Calculated properties

r²SCAN gives an O atom (bonded to 3 Zn; to 1 Ga and 3 Zn without the defect; 2.12 Å from the defect) at interstitial H (charge -1; as a hydroxyl; nearest metals Ga at 2.4 Å, Zn at 2.4 Å, Zn at 2.8 Å, Zn at 3.0 Å and Zn at 3.1 Å) in amorphous Ga-Zn mixed oxide with a molar Ga-to-Zn ratio of 1:5 (remark: such values missed their lab check; a learned potential made the glass; metals trap two of the electrons, and in HSE06 such forms are almost never as stable as charge +1; includes a lasting rearrangement of the glass; the sign means little, as η is near 1) an oxygen-17 quadrupolar coupling C_Q of -2.01 MHz and an EFG tensor asymmetry of 0.91.
GGA-PBEsol predicts that gadolinium-doped HfO₂, antipolar orthorhombic phase (Pbca), 6.25% of cation sites doped, 1.56% of oxygen sites vacant as compensation (-2% biaxial strain relative to the polar phase's (111) plane, lowest-energy orientation for this phase, one Hf₃₀Gd₂O₆₃ SQS cell) (remark: not checked against measurements) has a ΔE relative to the polar Pca2_1 film of -11.8 meV per formula unit.